rev-vdW-DF2//r²SCAN+rVV10 predicts that MoCl5 adsorbed on a full inhibitor layer of aniline (bound by aniline → C6H6N* + H*; 4.5 per nm²) on bare C54-TiSi₂(001) slab (supercell area of 1.57 nm²) (remark: not checked against measurements; the adsorbed precursor is ionized, so this holds only at about one per cell; the slab has a lower form) has a molecular adsorption energy, E(surface + molecule) − E(surface) − E(molecule) of -0.81 eV.
optB88-vdW//r²SCAN+rVV10 gives (tert-butyl)(dimethylamino)dimethylsilane adsorbed on amorphous HfO₂ film surface with an areal OH density of 6.7/nm² (supercell area of 1.19 nm²) (remark: not checked against measurements; one patch of a glass that a learned potential made) a molecular adsorption energy, E(surface + molecule) − E(surface) − E(molecule) of -1.27 eV.
rev-vdW-DF2//r²SCAN+rVV10 predicts that tetrakis(dimethylamido)hafnium adsorbed on a full inhibitor layer of isopropanol (bound by iPrOH → C3H7O* + ½ H2; 4.0 per nm²) on clean W(110) (supercell area of 1.48 nm²) (remark: not checked against measurements) has a molecular adsorption energy, E(surface + molecule) − E(surface) − E(molecule) of -0.60 eV.
r²SCAN+rVV10 gives MoOCl4 adsorbed on a full inhibitor layer of bis(dimethylamino)dimethylsilane (bound by SiMe2(NMe2)2 → SiC4H12N* + C2H6N*; 1.1 per nm²), less one molecule per cell, on clean TiN (100) facet (supercell area of 1.78 nm²) (remark: not checked against measurements; its electronic state is in doubt) a molecular adsorption energy, E(surface + molecule) − E(surface) − E(molecule) of -6.59 eV.